Calculated properties

formula; space group; case; method; energy relative to the unstrained cell [meV/atom]; uniaxial stress, positive in tension [GPa]
Nb8CN7; C2/m; -0.5% uniaxial strain along [100]; PET-OMAD-S (machine-learned potential); 0.337; -2.062